{"compound": "NH2/NH-terminated amorphous Si3N4 (4.3 NH2/nm², 4.3 NH/nm²)", "system": "reaction N-H* + MoO2Cl2 → N-MoO2Cl* + HCl at a full inhibitor layer of butyltrihydroxysilane (bound by Si(nBu)(OH)3 + NH2* → SiC4H11O3* + NH3; 3.4 per nm²), 1.16 nm² cell, gas at 10 Pa", "method": "transition-state theory on r2SCAN+rVV10", "remark": "not checked against measurements; an unconfirmed saddle; its edge-sharing tetrahedra may be unusually reactive; one patch of a glass that a learned potential made; the slab has a lower form; with estimated vibrations", "log10 of the pre-exponential factor for the reaction from the adsorbed state in s⁻¹ at 400 °C": 13.2, "log10(k/s⁻¹) from the adsorbed state at 400 °C": -3.5}